DFT results

formula & symmetry & measured & theory & theoretical G₀W₀ quasiparticle band gap [eV] \\
\hline
bismuth indium fluoride BiInF8 & No. 180 & - & G₀W₀@r2SCAN & 5.63 \\
SiC & Pnnm & SiC (4H, P63mc): band gap 3.3 eV (indirect) & G₀W₀@r2SCAN & 3.61 \\
FrSbO3 & No. 148 & - & G₀W₀@r2SCAN & 4.77 \\
PdS6Cl2 & No. 14 & - & G₀W₀@r2SCAN & 3.25 \\
HfP2S6 & No. 146 & - & G₀W₀@r2SCAN & 3.19 \\
InSr2O3Cl & No. 129 & - & G₀W₀@r2SCAN & 4.37 \\
orthorhombic PbCsCl3 & No. 62 & - & G₀W₀@r2SCAN & 4.34 \\